Simulation summary

When the electron-induced heterolytic cleavage NFCl → NF⁺ + Cl⁻ in the gas phase is calculated with ωB97M-V//ωB97X-D3(BJ) (remark: not checked against measurements), the thermodynamic threshold (T = 0 K) is 10.66 eV. When the gas-phase dissociative electron attachment e⁻ + Ru(allyl)2(CO) → Ru(allyl)(CO)⁻ + allyl is calculated with r2SCAN-D4//ωB97X-D3(BJ) (remark: not checked against measurements; a ground state's spin is unsure), the thermodynamic threshold (T = 0 K) is 1.75 eV. When the gas-phase dissociative ionization e⁻ + SeMe(vinyl) → Se(vinyl)⁺ (rearranged) + CH3 + 2 e⁻ is calculated with PBE0-D3(BJ)//ωB97X-D3(BJ) (remark: not checked against measurements; a ground state's spin is unsure), the thermodynamic threshold (T = 0 K) is 11.06 eV. We ran ωB97M-V//ωB97X-D3(BJ) on the gas-phase ion-pair formation e⁻ + GeMe2(vinyl) → GeMe(vinyl)⁺ + CH3⁻ + e⁻ (remark: not checked against measurements) and found that its thermodynamic threshold (T = 0 K) is 9.73 eV.